Calculations on an O atom (neighbours Ga at 1.90 Å (which has 4 O), Ga at 2.03 Å (5 O), In at 2.11 Å (4 O)) in amorphous phase of InGaZnO4 (3 K/ps quench) (defect-free, quenched sample 1, 1 eV broadening, energy scale calibrated to ZnO's measured peak) with LAK with a full core hole on r2SCAN geometries (remark: such values missed their lab check; a learned potential made the glass) yield a rising-edge energy at 0.25 Mb in the O K-edge absorption spectrum of 531.99 eV, an absorption-weighted mean photon energy ⟨E⟩ at the O K edge from 528 to 548 eV of 538.35 eV, an energy position of peak 1 of 3 in the O K-edge X-ray absorption near-edge structure of 534.7 eV, an energy of the 2nd of 3 peaks in the O K-edge XANES of 537.4 eV and an E_peak (O K-edge absorption, peak 3 of 3) of 539.6 eV.